DFT (r2SCAN) gives La5Ge3N [P6_3/mcm, No. 193] a net magnetic moment μ of 0.0 μB/atom.
DFT (r2SCAN) predicts that TaNb2Sn [P42/mmc] has a net magnetic moment μ of 0.0 μB/atom.
r2SCANh gives Si19As4 [P3m1] a net magnetic moment μ of 0.0 μB/atom.
DFT (r2SCAN) predicts that HfTa2C3 [Immm, No. 71] has a net magnetic moment μ of 0.0 μB/atom.
r2SCAN+U predicts that Mn4Rh3O14 [P42/mnm] (remark: the magnetic order is undecided) has a net magnetic moment μ of 0.1 μB/atom.
r2SCAN+rVV10 gives CsSrH3 [Pm-3m, No. 221] a net magnetic moment μ of 0.0 μB/atom.
rev-vdW-DF2 gives ordered GeSe0.5S0.5 [Pmc2_1, No. 26] a net magnetic moment μ of 0.0 μB/atom.
DFT (r2SCAN) gives Cs2Hg2ZnSiSe6 [C2/c, No. 15] a net magnetic moment μ of 0.0 μB/atom.
DFT (r2SCAN) gives Ti5Si3B [P6_3/mcm, No. 193] a net magnetic moment μ of 0.0 μB/atom.
r2SCAN+rVV10 gives Tl3Ta2O6 [P63/mcm] a net magnetic moment μ of 0.0 μB/atom.
DFT (r2SCAN) gives half-Heusler LiZnAs [F-43m] a net magnetic moment μ of 0.0 μB/atom.
DFT (r2SCAN) predicts that HfTi2TaN4 [I4/mmm, No. 139] has a net magnetic moment μ of 0.0 μB/atom.